crystal	system	theory	remark	result
AlN (10$\bar{1}$0) surface, bare before adsorption, with 19.4 × 10¹⁴ H atoms/cm² adsorbed	surface area of 0.93 nm² per cell	r2SCAN+rVV10	a rebuilt layer, which a real surface needn't reach	mean Bader charge (added H bonded to 1 N) 0.38 e; mean H-N bond length (added H bonded to 1 N) 1.024 Å
monoclinic Ga$_{2}$O$_{3}$	W$_{Ga}$, charge +2, spin 1/2, on the Ga site with 6 O at a mean 2.00 Å, about Cs symmetry, nucleus: O with 3 Ga at 1.91 to 2.12 Å and 1 W at 2.07 Å, 2.07 Å from the atom with the most spin, mean of 2 alike	HSE06	-	principal ¹⁷O hyperfine value (smallest in size) 3.10 MHz; principal ¹⁷O hyperfine value (middle in size) 3.66 MHz; principal ¹⁷O hyperfine value (largest in size) -8.08 MHz; core-polarization part of the isotropic ¹⁷O hyperfine coupling 1.50 MHz